Simulation summary

B–Sc pair (neutral atoms, isolated), state: lowest found, energy reference: free atoms
functional: scalar-relativistic r2SCAN
remark: not checked against measurements
interaction energy (0.35 Å apart): 714.1 eV
interaction energy (0.4 Å apart): 512.4 eV
interaction energy (0.45 Å apart): 380.6 eV
interaction energy (0.5 Å apart): 290.4 eV
interaction energy (0.6 Å apart): 174.8 eV
interaction energy (0.7 Å apart): 103.5 eV

Cd–Lu pair (neutral atoms, isolated), state: lowest found, energy reference: free atoms
functional: scalar-relativistic r2SCAN
remark: not checked against measurements
interaction energy (2.6 Å apart): 0.098 eV
interaction energy (2.8 Å apart): -0.241 eV

K–Bi pair (neutral atoms, isolated), state: lowest found, energy reference: free atoms
functional: scalar-relativistic PBE0
remark: not checked against measurements; lacks spin-orbit coupling, which matters here
interaction energy (3 Å apart): -0.931 eV

Ca–Hg pair (neutral atoms, isolated), state: lowest found, energy reference: free atoms
functional: scalar-relativistic ωB97M-V
remark: not checked against measurements
interaction energy (1.3 Å apart): 52.20 eV
interaction energy (1.4 Å apart): 36.32 eV
interaction energy (1.5 Å apart): 25.73 eV
interaction energy (1.6 Å apart): 18.57 eV
interaction energy (1.8 Å apart): 9.971 eV
interaction energy (2 Å apart): 5.554 eV

Ar–Au pair (neutral atoms, isolated), state: lowest found, energy reference: free atoms
functional: scalar-relativistic Hartree-Fock
remark: not checked against measurements
interaction energy (2.2 Å apart): 1.744 eV
interaction energy (2.4 Å apart): 1.014 eV
interaction energy (2.6 Å apart): 0.611 eV
interaction energy (2.8 Å apart): 0.374 eV
interaction energy (3 Å apart): 0.229 eV

Sb–Tl pair (neutral atoms, isolated), state: lowest found, energy reference: free atoms
functional: scalar-relativistic r2SCAN
remark: not checked against measurements
interaction energy (0.9 Å apart): 560.2 eV
interaction energy (1 Å apart): 356.4 eV
interaction energy (1.1 Å apart): 227.3 eV

Ge–I pair (neutral atoms, isolated), state: lowest found, energy reference: free atoms
functional: scalar-relativistic LDA
remark: not checked against measurements
interaction energy (0.3 Å apart): 10063.3 eV
interaction energy (0.35 Å apart): 6803.2 eV
interaction energy (0.4 Å apart): 4788.1 eV
interaction energy (0.45 Å apart): 3367.8 eV
interaction energy (0.5 Å apart): 2425.0 eV
interaction energy (0.6 Å apart): 1360.4 eV

Na–Sr pair (neutral atoms, isolated), state: lowest found, energy reference: free atoms
functional: scalar-relativistic PBE0
remark: not checked against measurements
interaction energy (1.8 Å apart): 6.358 eV
interaction energy (2 Å apart): 3.899 eV
interaction energy (2.2 Å apart): 2.558 eV
interaction energy (2.4 Å apart): 1.724 eV
interaction energy (2.6 Å apart): 1.017 eV
interaction energy (2.8 Å apart): 0.512 eV

Se–Cd pair (neutral atoms, isolated), state: lowest found, energy reference: free atoms
functional: scalar-relativistic CCSD(T)
remark: not checked against measurements
interaction energy (0.8 Å apart): 487.6 eV
interaction energy (0.9 Å apart): 298.1 eV
interaction energy (1 Å apart): 182.1 eV
interaction energy (1.1 Å apart): 113.0 eV
interaction energy (1.2 Å apart): 71.25 eV
interaction energy (1.3 Å apart): 45.49 eV

Ne–Se pair (neutral atoms, isolated), state: lowest found, energy reference: free atoms
functional: scalar-relativistic Hartree-Fock
remark: not checked against measurements
interaction energy (2.8 Å apart): 0.144 eV
interaction energy (3 Å apart): 0.073 eV

Al–Ni pair (neutral atoms, isolated), state: lowest found, energy reference: free atoms
functional: scalar-relativistic CCSD(T)
remark: not checked against measurements
interaction energy (1.2 Å apart): 18.89 eV
interaction energy (1.3 Å apart): 11.31 eV
interaction energy (1.4 Å apart): 6.548 eV
interaction energy (1.5 Å apart): 3.253 eV
interaction energy (1.6 Å apart): 1.162 eV
interaction energy (1.8 Å apart): -1.031 eV

Ta–Re pair (neutral atoms, isolated), state: lowest found, energy reference: free atoms
functional: scalar-relativistic PBE0
remark: not checked against measurements; lacks spin-orbit coupling, which matters here
interaction energy (1.1 Å apart): 155.6 eV
interaction energy (1.2 Å apart): 91.56 eV
interaction energy (1.3 Å apart): 52.60 eV
interaction energy (1.4 Å apart): 28.76 eV
interaction energy (1.5 Å apart): 14.31 eV
interaction energy (1.6 Å apart): 5.727 eV

Sn–W pair (neutral atoms, isolated), state: lowest found, energy reference: free atoms
functional: scalar-relativistic CCSD(T)
remark: not checked against measurements
interaction energy (0.45 Å apart): 5634.0 eV
interaction energy (1 Å apart): 282.0 eV

Ca–Au pair (neutral atoms, isolated), state: lowest found, energy reference: free atoms
functional: scalar-relativistic ωB97M-V
remark: not checked against measurements
interaction energy (2.2 Å apart): -0.935 eV

Li–Hg pair (neutral atoms, isolated), state: lowest found, energy reference: free atoms
functional: scalar-relativistic LDA
remark: not checked against measurements
interaction energy (0.9 Å apart): 57.49 eV
interaction energy (1 Å apart): 37.57 eV
interaction energy (1.1 Å apart): 24.97 eV
interaction energy (1.2 Å apart): 16.87 eV
interaction energy (1.3 Å apart): 11.55 eV
interaction energy (1.4 Å apart): 7.977 eV

He–Ta pair (neutral atoms, isolated), state: lowest found, energy reference: free atoms
functional: scalar-relativistic MP2
remark: not checked against measurements
interaction energy (0.1 Å apart): 9051.3 eV
interaction energy (0.125 Å apart): 6194.8 eV
interaction energy (0.15 Å apart): 4436.1 eV
interaction energy (0.2 Å apart): 2462.0 eV
interaction energy (0.25 Å apart): 1488.4 eV
interaction energy (0.3 Å apart): 967.5 eV